DFT results

[HISS] V_O near the a-La₂O₃/a-SiO₂ interface, d = 0.3 Å from interface 1 into a-SiO₂, first shell 2 La / 1 Si (remark: one site in one model; a metastable level in HSE06; the same calculation in HSE06 missed its lab check): Et − Ev (+1/0), a-La₂O₃ = 2.69 eV
[DFT (r2SCAN)] V_O near the a-La₂O₃/a-HfO₂ interface, within a-HfO₂, 2.3 Å beyond interface 1, first shell of 3 Hf (remark: one site in one model; the same calculation in HSE06 missed its lab check): Et − Ev (+1/0), a-La₂O₃ = 2.92 eV